DFT results

- Sn2CdPb2S5 (#160): GW (G0W0 from HSE06) calculated band-gap energy 0.61 eV
- Ni2La2O7 (#227): HISS calculated band-gap energy 1.79 eV
- Mg2Cd2SSe3 (#156): HSE06 calculated band-gap energy 2.33 eV
- Cd2ZnS2Se (Imm2): GLLB-SC calculated band-gap energy 2.20 eV